## Au3CuO6 (P1)
r2SCAN meta-GGA results
mean atomic volume: 12.4 Å³ per atom